Calculated properties

crystal; system; theory; remark; infrared intensity (per cell, summed over both in-plane directions) [km/mol]
α-cristobalite SiO2(101) with 4.9 single silanols per nm²; "band of the bend of CH bonded to two C and Ru (mixed with the Si-O stretch of OH bonded to Ru and Si; the 5th highest in wavenumber of 5 such; 6 modes per cell) at the reacting site before the step O-Ru(C5H5)* + H2O + H2O → O-Ru(OH)* + CpH + H2O (earlier: RuCp2 binds at O-H and loses Cp as CpH), 1.6 nm² cell"; GGA-PBEsol; "not checked against measurements; rough, from few k-points"; 190